DFT results

AuHfPd₂ [I4/mmm] by DFT-r2SCAN → V/N 16.5 Å^3/atom
Sr3Cl2F4 [I4/mmm] by r2SCAN+rVV10 → V/N 18.3 Å^3/atom